{"compound": "clean molybdenum (110) surface", "system": "tetrakis(dimethylamido)molybdenum adsorbed on a full inhibitor layer of (dimethylamino)trimethylsilane (bound by SiMe3(NMe2) → SiC5H14N* + ½ H2; 2.0 per nm²), less one molecule per cell,, surface cell area 1.54 nm²", "method": "rev-vdW-DF2//r²SCAN+rVV10", "remark": "not checked against measurements", "adsorption energy of the intact molecule, negative when bound [eV]": -2.70}
{"compound": "non-crystalline In-Zn oxide of metal composition In:Zn = 1:3", "system": "O atom (bonded to 1 In and 4 Zn; to 1 In and 3 Zn without the defect; 3.08 Å from the defect) at an O vacancy holding one H (charge +1; as H on metal; the missing O was bonded to 2 In and 2 Zn; nearest metals In at 2.1 Å, Zn at 2.2 Å, In at 2.5 Å, Zn at 2.7 Å and Zn at 2.7 Å)", "method": "HSE06 on r²SCAN geometries", "remark": "such values missed their lab check; a learned potential made the glass", "nuclear quadrupole coupling constant C_Q of ¹⁷O [MHz]": -2.70}
{"compound": "one Ta atom filling a single Ir vacancy 4.4 Å beneath the Al/Ir-terminated (110) facet of IrAl", "method": "rev-vdW-DF2", "vertical offset of Ta above the highest atoms of the clean substrate [Å]": -4.26, "off-site relaxation distance of tantalum [Å]": 0.17, "shortest Ta–Al distance [Å]": 2.72, "shortest Ta–Ir distance [Å]": 2.81, "AIM atomic charge q_Ta [e]": 0.48, "max. host atom displacement [Å]": 0.23}
{"compound": "Ge(100)-(2×1):H with one H bonded to each Ge of every dimer", "system": "band of the umbrella of CH3 bonded to C (mixed with the wag of CH2 bonded to C and N; 3 modes per cell) at the reacting site after the step Ge-H* + Hf(NEtMe)4 → Ge-Hf(NEtMe)3* + HNEtMe, 1.3 nm² surface cell", "method": "rev-vdW-DF2", "remark": "not checked against measurements; the product may have lower forms", "infrared band strength per cell for out-of-plane polarisation [km/mol]": 13}
{"compound": "gas-phase reaction BMe(OH)2 → B(OH)2 + Me", "method": "a collision-limit estimate on ωB97M(2)//PBE0-D3(BJ)", "remark": "not checked against measurements", "common logarithm of an upper bound on the high-pressure-limit rate constant in s⁻¹ at 200 °C": -31.1, "common logarithm of an upper bound on the high-pressure-limit rate constant in s⁻¹ at 300 °C": -22.5, "common logarithm of an upper bound on the high-pressure-limit rate constant in s⁻¹ at 400 °C": -16.5}
{"compound": "gas-phase dissociative electron attachment e⁻ + Zr(NH2)2(NMe2) → Zr(NH2)(NMe2)⁻ + NH2", "method": "CCSD(T)//ωB97X-D3(BJ)", "remark": "not checked against measurements", "minimum energy thermochemically required for the reaction at 0 K [eV]": 3.95}
{"compound": "reaction TiHCpCl2* + H* → TiCpCl2* + H2* on Al-terminated γ-TiAl(110)", "method": "harmonic transition-state theory on rev-vdW-DF2", "remark": "this method missed its lab check on barriers; only an estimate, as no saddle converged", "base-10 logarithm of the per-site forward rate constant in s⁻¹ at 200 °C and unit coverages": 2.5, "base-10 logarithm of the per-site forward rate constant in s⁻¹ at 300 °C and unit coverages": 4.3, "base-10 logarithm of the per-site forward rate constant in s⁻¹ at 400 °C and unit coverages": 5.7, "300 °C reverse rate constant per site at unit coverages, log10(k/s⁻¹)": 8.4}
{"compound": "splitting of chemisorbed SiCl4 into adsorbed SiCl3 and a chlorine adatom on Si-terminated TaSi2(10-12)", "method": "harmonic transition-state theory on optB88-vdW//rev-vdW-DF2", "remark": "the same calculation in rev-vdW-DF2 missed its lab check on barriers", "log10 k_fwd (s⁻¹) at 200 °C": 6.5, "log10 k_fwd (s⁻¹) at 300 °C": 7.5, "log10 k_fwd (s⁻¹) at 400 °C": 8.2, "300 °C reverse rate constant per site at unit coverages, log10(k/s⁻¹)": -0.8, "log10 of the reaction probability per gas-surface collision at 300 °C": -4.0}
{"compound": "clean RuAl(110) slab", "system": "Sn atom (bonded to 3 Cl, and to Ru of the surface) of intact adsorbed SnCl4, coverage = 1.00/nm2", "method": "RPBE ΔSCF on r²SCAN+rVV10 geometries", "remark": "not checked against measurements; partly dissociated, with a bond stretched by over 18%; at best metastable, as a reacted form is lower", "Sn 3d5/2 chemical shift from tin bonded to 4 Cl in the free SnCl4 molecule, vacuum-referenced by adding the adsorbate-free surface's work function [eV]": -4.33}
{"compound": "(101) face of α-cristobalite (SiO2) bearing 4.9 single silanols (≡Si–OH) per square nanometre", "system": "reaction O-SiH2I* + H → O-SiHI* + H2 (hydrogen abstraction by a radical; following O-H* + SiH2I2 → O-SiH2I* + HI; the grafted Si is bonded to one O of the surface), cell area 1.63 nm²", "method": "HSE06-D3(BJ)//r²SCAN+rVV10 with a ωB97M-V cluster correction", "remark": "not checked against measurements; no saddle was found", "overall kinetic barrier (largest E_later − E_earlier over all pairs of states, counting desorption) [eV]": 0.10}
{"compound": "Al-doped Ge (Fd-3m, 6.8×10²⁰ cm⁻³, 1.56 at.% substitutional Al)", "system": "regularly spaced neutral dopants, constrained to the pristine r2SCAN cell, no SO coupling, CBM assigned to the L point", "method": "r²SCAN", "remark": "the same calculation in HSE06 missed its lab check", "increase in the optical gap ΔEg,opt [eV]": 0.618, "hole conductivity effective mass [m₀]": 0.290, "bare plasma energy [eV]": 1.80}
{"compound": "AlN", "system": "Va_Al, N↑ − N↓ equivalent to 3 μB at q = 0 and 2 μB at q = -1", "method": "HSE06 + one-dimensional multiphonon theory", "remark": "the carrier changes its orbital on the way; other routes probably dominate; such values missed their lab check badly, and real capture can be far faster", "direct nonradiative multiphonon hole capture cross section at room temperature, initial charge state -1 [cm²]": 3.9e-19, "direct nonradiative multiphonon hole capture cross section at T = 150 K, initial charge state -1 [cm²]": 4.1e-19, "direct nonradiative multiphonon hole capture cross section at T = 450 K, initial charge state -1 [cm²]": 7e-19, "hole capture coefficient Cp at room temperature by direct multiphonon capture, initial charge state -1 [cm³/s]": 3.6e-12, "Ea of the hole-capture cross-section σp(T) around 300 K (initial charge state q = -1) [eV]": 0.02}
{"compound": "CoSi2(110) slab with Co/Si termination and a PF3 adsorbate layer", "system": "supercell area of 1.21 nm²", "method": "r²SCAN+rVV10//rev-vdW-DF2", "remark": "not checked against measurements", "coverage-averaged adsorption energy at 0.8/nm², per adsorbate, negative when stable [eV]": -1.79, "coverage-averaged adsorption energy at 1.6/nm², per adsorbate, negative when stable [eV]": -1.82, "coverage-averaged adsorption energy at 2.5/nm², per adsorbate, negative when stable [eV]": -1.83, "coverage-averaged adsorption energy at 3.3/nm², per adsorbate, negative when stable [eV]": -1.85, "coverage-averaged adsorption energy at 4.1/nm², per adsorbate, negative when stable [eV]": -1.81, "coverage-averaged adsorption energy at 4.9/nm², per adsorbate, negative when stable [eV]": -1.79}
{"compound": "ZnO", "system": "Va_O, N↑ − N↓ equivalent to 1 μB at q = +1 and 0 μB at q = 0", "method": "DD-r²SCAN", "remark": "one charge is never the lowest (negative U)", "generalised configuration coordinate offset ΔQ between the +1 and 0 charge states [amu^½ Å]": 5.71, "maximum ionic displacement between the +1 and 0 charge states [Å]": 0.39}
{"compound": "Cu2Al3", "space_group": "P-3m1", "system": "exchange of a host Al atom with a neighboring Al vacancy, Al(1a) → Al(2d) jump, d = 2.94 Å, fractional displacement (0.33, 0.67, 0.35)", "method": "r²SCAN", "remark": "not checked against measurements", "migration barrier [eV]": 0.53, "migration energy of the reverse jump, Em,rev [eV]": 0.79}
{"compound": "FeCl2(10-14)", "system": "reaction Fe* + 2 Cl* + CO(g) → Fe vacancy + FeCl2(CO)(g) at a top Fe atom (originally bonded to 5 Cl), 1.50 nm² cell", "method": "rev-vdW-DF2//r²SCAN+rVV10", "remark": "not checked against measurements; includes a rearrangement of the surface; its electronic state is in doubt; the vacancy's form may be peculiar to r2SCAN+rVV10", "overall ΔE per removed atom [eV]": 0.55}